First-principles data

Crystal, Symmetry, Theory, Remark, Result
zirconium germanate (ZrGeO4), "I-4m2, No. 119", SCAN0, -, "theoretical direct gap Eg,dir 6.265 eV"
Fe4As3PTe4, "P1, No. 1", LDA, doubtful: it includes the strain energy of another functional's geometry, formation energy per atom -0.43 eV/atom
ZrTeHCl, "R3m, No. 160", r2SCAN+D3(BJ), -, electron band mass 0.91 m₀
Pd3Si, "Pm-3m, No. 221", PBEsol+SOC, -, density of states N(E) averaged over approximately EF ± 0.2 eV 0.314 states/eV per atom; avg. Fermi velocity vF 2.181 10⁵ m/s